DFT results

When a surface Ru atom (bonded to 9 Ru, and to 2 O of the adsorbate; 0.1 Å above the adsorbate-free surface's top heavy atom) beside reacted O2 (split into 2 × O (on Ru)) on bare Ru(0001) slab (coverage 0.99 per nm²) is calculated with r2SCAN on r2SCAN+rVV10 geometries (remark: other products may be lower), the Q$_{Bader}$ of Ru (ground state) is 0.43 e and the final-state partial charge on Ru from Bader analysis, including the charge of the core hole is 0.11 e.

We ran r2SCAN on r2SCAN+rVV10 geometries on a surface Ru atom (bonded to H, 6 Al and 4 Ru, and to Si of the adsorbate; 0.1 Å above the adsorbate-free surface's top heavy atom; one of 2 alike) beside reacted SiH3(NMe2) (split into C2H7NSi (on Al and Ru) and 2 × H (on Ru)) on bare RuAl(110) (coverage 1.00 per nm²) (remark: other products may be lower) and found that its Q$_{Bader}$ of Ru (ground state) is -1.79 e and its final-state partial charge on Ru from Bader analysis, including the charge of the core hole is -1.67 e.